wurtzite zinc oxide, missing zinc atom neighboring a silver-for-zinc substitution, q = -1; DFT-r2SCAN (remark: such values missed their lab check, which had only other elements); initial-state EB(defective) − EB(pristine) for Zn 2p, averaged over 2 atoms 2.8 Å from the defect center -0.31 eV; initial-state EB(defective) − EB(pristine) for Zn 2p, averaged over 2 atoms 3.4 Å from the defect center -0.48 eV; Zn 2p binding energy shift from the defect-free crystal in the initial-state approximation, for one atom 3.8 Å from the defect centre (lower value of 2 site types at this distance) -0.65 eV; average initial-state Zn 2p core-level shift (CLS, binding-energy scale) from pristine bulk for 2 atoms in the shell 3.8 Å from the defect center, higher in value of the shell's 2 environments -0.42 eV; Zn 2p initial-state CLS (binding-energy scale, perfect-crystal reference) of one atom at a distance of 4.2 Å from the defect centre -0.65 eV; Zn 2p initial-state CLS (binding-energy scale, perfect-crystal reference) of one atom at a distance of 4.3 Å from the defect centre -0.65 eV